DFT results

At the SevenNet-l3i5 (machine-learned potential) level, AsGePZn [I2₁2₁2₁, no. 24] shows an energy of mixing from ZnGeP2 and ZnGeAs2 in the I-42d structure of -2.655 meV/atom.